Calculated properties

We ran transition-state theory on rev-vdW-DF2//r2SCAN+rVV10 on the reaction [C2H4S2]H* + Ru(EtCp)2 → [C2H4S2]Ru(EtCp)* + EtCpH (Ru(EtCp)2 = bis(ethylcyclopentadienyl)ruthenium) at a full inhibitor layer of 1,2-ethanedithiol (bound by ethanedithiol + NH2* → C2H5S2* + NH3; 3.4 per nm²), less one molecule per cell, on a-Si3N4 with 4.3 NH2/nm² and 4.3 NH/nm² (lateral cell area 1.16 nm², under 10 Pa of gas) (remark: not checked against measurements; its edge-sharing tetrahedra may be unusually reactive; one patch of a glass that a learned potential made; the reference layer relaxed to a lower form; the slab has a lower form; with estimated vibrations) and found that its Arrhenius desorption energy E_des of the gaseous product, T = 250 °C is 1.89 eV and its decadic logarithm of the rate constant for release of the gaseous product from the surface in s⁻¹ at 250 °C is 0.2.
When the reaction Mo(PhEt)2 → Mo(PhEt)* + PhEt (Mo(PhEt)2 = bis(ethylbenzene)molybdenum) on native cobalt oxide, modelled as wurtzite CoO(0001) with 5.7 bridging OH/nm² (lateral cell area 1.40 nm², under 10 Pa of gas) is calculated with transition-state theory on rev-vdW-DF2//r2SCAN+rVV10 (remark: not checked against measurements; this method nearly closes the oxide's gap), the Arrhenius desorption energy E_des of the gaseous product, T = 250 °C is 0.54 eV and the decadic logarithm of the rate constant for release of the gaseous product from the surface in s⁻¹ at 250 °C is 12.2.
We ran transition-state theory on rev-vdW-DF2//r2SCAN+rVV10 on the reaction [C2H5S2]* + MoCl5 → Cl* + [C2H5S2]MoCl4 at a full inhibitor layer of 1,2-ethanedithiol (bound by ethanedithiol + OH* → C2H5S2* + H2O; 2.7 per nm²) on a-Al2O3 (7.2 OH/nm²) (lateral cell area 1.11 nm², under 10 Pa of gas) (remark: not checked against measurements; one patch of a glass that a learned potential made; the separated products may be too high; the slab has a lower form; with estimated vibrations) and found that its Arrhenius desorption energy E_des of the gaseous product, T = 400 °C is 0.92 eV and its decadic logarithm of the rate constant for release of the gaseous product from the surface in s⁻¹ at 400 °C is 13.0.
We ran transition-state theory on ωB97M-V//r2SCAN+rVV10 on the reaction C4H10O3P* + H2O → BuPO3H2 + OH* at a full inhibitor layer of butylphosphonic acid (bound by BuPO3H2 + OH* → PC4H10O3* + H2O; 1.4 per nm²) on amorphous WO3 with 4.1 OH per nm² (a model of tungsten's native oxide) (1.46 nm² cell, gas at 10 Pa) (remark: r2SCAN+rVV10 missed its lab check on layers' densities and losses; one patch of a glass that a learned potential made; with estimated vibrations) and found that its Arrhenius desorption energy E_des of the gaseous product, T = 250 °C is 1.17 eV and its decadic logarithm of the rate constant for release of the gaseous product from the surface in s⁻¹ at 250 °C is 8.1.
When the reaction Si-H* + MoO2Cl2 → Si-MoO2Cl* + HCl (with one of its O inserted into a bond of the surface) on Si(100)-(2×1):H with one H per dimer atom (lateral cell area 1.18 nm², under 10 Pa of gas) is calculated with transition-state theory on r2SCAN+rVV10 (remark: not checked against measurements; a lower, reacted state exists; a structure isn't fully relaxed; other bonds change too; with estimated vibrations), the Arrhenius desorption energy E_des of the gaseous product, T = 250 °C is 0.47 eV, the log10 of the prefactor of desorption of the gaseous product in s⁻¹ at 250 °C is 14.4 and the decadic logarithm of the rate constant for release of the gaseous product from the surface in s⁻¹ at 250 °C is 9.8.
We ran transition-state theory on rev-vdW-DF2//r2SCAN+rVV10 on the reaction C2H6ClOSi* + H* → C2H7ClOSi at a full inhibitor layer of dichlorodimethylsilane (bound by SiMe2Cl2 + H* → SiC2H6Cl* + HCl; 3.3 per nm²) on a-HfO2 (6.7 OH/nm²) (1.19 nm² surface unit cell) (remark: r2SCAN+rVV10 missed its lab check on layers' densities and losses; one patch of a glass that a learned potential made) and found that its Arrhenius desorption energy E_des of the gaseous product, T = 250 °C is 0.70 eV and its decadic logarithm of the rate constant for release of the gaseous product from the surface in s⁻¹ at 250 °C is 11.6.
We ran transition-state theory on optB88-vdW//r2SCAN+rVV10 on the reaction C3H7O* + H2 → iPrOH + H* at a full inhibitor layer of isopropanol (bound by iPrOH → C3H7O* + ½ H2; 4.0 per nm²) on W (110), bare (lateral cell area 1.48 nm², under 10 Pa of gas) (remark: r2SCAN+rVV10 missed its lab check on layers' densities and losses) and found that its Arrhenius desorption energy E_des of the gaseous product, T = 250 °C is 0.47 eV and its decadic logarithm of the rate constant for release of the gaseous product from the surface in s⁻¹ at 250 °C is 13.0.
When the reaction [C6H6N]* + SiH(NMe2)3 → NMe2* + [C6H6N]SiH(NMe2)2 (SiH(NMe2)3 = tris(dimethylamino)silane) at a full inhibitor layer of aniline (bound by aniline → C6H6N* + ½ H2; 5.4 per nm²) on Cu (111), bare (lateral cell area 1.48 nm², under 10 Pa of gas) is calculated with transition-state theory on r2SCAN+rVV10 (remark: not checked against measurements; a surface atom is drawn up, over an unknown barrier; with estimated vibrations), the Arrhenius desorption energy E_des of the gaseous product, T = 250 °C is 0.70 eV, the log10 of the prefactor of desorption of the gaseous product in s⁻¹ at 250 °C is 18.3 and the decadic logarithm of the rate constant for release of the gaseous product from the surface in s⁻¹ at 250 °C is 11.6.